hybrid DFT (HSE06) predicts that Te substituting for Al in chalcopyrite CuAlS2 (I-42d) (1 in 8) (remark: doubtful: it includes the strain energy of another functional's geometry) has a substitution energy E_sub of 5.43 eV.
DFT (PBEsol) predicts that neutral C on the Br site in Ba2BrCIN2 (Cm, No. 8) (28 atoms/cell) (remark: doubtful: it relaxed to a cell whose proportions differ from the given one's by over 8%) has a total spin moment per cell of 3 Bohr magnetons and a maximum site-projected spin moment of 2.309 Bohr magnetons.
hybrid DFT (HSE06) gives ClF5Rb3Rh (Cm, No. 8) an average volume per atom of 25.2 Å3/atom.
HISS predicts that a Cu8Pd(100) slab (I4/mmm, No. 139) (t_film = 15.3 Å) (remark: doubtful) has a density of states within about 0.2 eV of the Fermi energy of 0.256 states/eV per atom.
DFT (r2SCAN) predicts that an Al3FeSc4(110) slab (P4/mmm, No. 123) (t_film = 9.1 Å) has a net spin moment of 0.09 Bohr magnetons per atom.
hybrid DFT (HSE06) gives a (111)-cut slab of Ir3Rh (thickness: approx. 9 Å) (remark: doubtful) a density of states within about 0.2 eV of the Fermi energy of 0.835 states/eV per atom.
MGGAC gives Cl substituting for Te (next to 2 Cd and 2 Zn) in Cd2SeTe3Zn2 (P-4m2, No. 115) (on 1 of 12 sublattice sites) a calculated maximum gap around the Fermi energy of 1.588 eV and a calculated energy of the lowest unoccupied state relative to the highest occupied state of 0.000 eV.
optPBE-vdW predicts that Hf2IrO8W (Cmm2, No. 35) has a density of states within about 0.4 eV of the Fermi energy of 0.198 states/eV per atom.
DFT (r2SCAN) gives a neutral Y vacancy (11-fold site) in Te2Y6Zn (P-62m, No. 189) (27 atoms/cell) a mean outward NN displacement Δr around the defect of -0.057 Å and a maximum host-atom displacement of 0.565 Å.
DFT (r2SCAN) gives an Al2GaRhSc3Sn2(010) slab (Amm2, No. 38) (t_film = 6.0 Å) an E_surf of 1.12 J m-2.
MS-B86bl gives Al2FeZr6 (P-62m, No. 189) a density of states within about 0.4 eV of the Fermi energy of 1.044 states/eV per atom.
DFT (r2SCAN) predicts that Al5Co2Rh2Ru (Cm, No. 8) has a heat of formation of -0.85 eV per atom.
PET-OMat-S (machine-learned potential) predicts that PdSiSr (P2_13, No. 198) has a heat of formation of -0.72 eV per atom.
hybrid DFT (HSE06) gives a N3ScW(001) slab (P2_1/m, No. 11) (t_film = 7.5 Å) a calculated direct gap E_g,dir of 3.312 eV.
AM05 predicts that Cu substituting for Pb (site 2 of 3) in Pb6STe5 (P-3m1) (1 in 24) (remark: doubtful: it includes the strain energy of another functional's geometry) has a substitution energy E_sub of 1.95 eV.
DFT (PBEsol) gives Pb substituting for Ag in Ag2Mg9Sr (P6/mmm, No. 191) (on 1 of 12 sublattice sites) (remark: doubtful) a substitution energy E_sub of 0.17 eV.